DFT results

Pd2As on 4H-SiC(000-1) was studied in r2SCAN with HSE06 band edges (remark: this method failed its lab check), where its electron barrier equals 0.85 eV and its hole barrier equals 2.28 eV.

Within r2SCAN with HSE06 band edges, hafnium trialuminide on top of InGaP2 (110) (remark: this method failed its lab check) is found to have an electron barrier of 0.76 eV and a hole barrier of 0.97 eV.

Within r2SCAN+rVV10 with HSE06 band edges, niobium (110) on a cubic zirconia (111) substrate (remark: this method failed a lab check: a barrier's change between two metals on one substrate) is found to have an electron barrier of 1.20 eV and a hole barrier of 3.79 eV.

Fm-3m NbN(100) on Fdd2 TiP2S6(110) was studied in r2SCAN+rVV10 with HSE06 band edges (remark: this method failed a lab check: a barrier's change between two metals on one substrate), where its electron barrier equals 0.35 eV and its hole barrier equals 1.98 eV.

α-W (110) on a cadmium cyanamide (01-12) substrate was studied in r2SCAN+rVV10 with HSE06 band edges (remark: this method failed a lab check: a barrier's change between two metals on one substrate), where its electron barrier equals 0.92 eV and its hole barrier equals 2.68 eV.

Within r2SCAN+rVV10 with HSE06 band edges, monolayer MoTe2 on Rh(111) (remark: this method failed a lab check: a barrier's change between two contacts, against spectra) is found to have an electron barrier of 0.802 eV and a hole barrier of 0.574 eV.

Ta2GaC (0001) on a hexagonal molybdenum ditelluride (0001) substrate was studied in r2SCAN+rVV10 with HSE06 band edges (remark: this method failed a lab check: a barrier's change between two metals on one substrate), where its electron barrier equals 0.45 eV and its hole barrier equals 0.76 eV.

SrSn (001) on a rubidium pentasulfide (001) substrate was studied in r2SCAN+rVV10 with HSE06 band edges (remark: this method failed a lab check: a barrier's change between two metals on one substrate), where its electron barrier equals 0.96 eV and its hole barrier equals 1.80 eV.

VCoSi on Si(111) was studied in r2SCAN with HSE06 band edges (remark: this method failed its lab check), where its electron barrier equals 0.61 eV and its hole barrier equals 0.51 eV.

Within r2SCAN+rVV10 with HSE06 band edges, monolayer MoSi2N4 on Os(10-10) (remark: this method failed a lab check: a barrier's change between two contacts, against spectra) is found to have an electron barrier of 0.515 eV and a hole barrier of 1.862 eV.

Zr5Si3 on top of gallium antimonide (100) was studied in r2SCAN with HSE06 band edges (remark: this method failed a lab check: a barrier's change between two contacts on one III–V crystal; this method failed a lab check: a barrier's change between two nitrides or other such compounds on Si or Ge), where its electron barrier equals 0.49 eV and its hole barrier equals 0.04 eV.

Ti2AlN (0001) on a tellurium dioxide (110) substrate was studied in r2SCAN+rVV10 with HSE06 band edges (remark: this method failed a lab check: a barrier's change between two metals on one substrate), where its electron barrier equals 1.80 eV and its hole barrier equals 2.33 eV.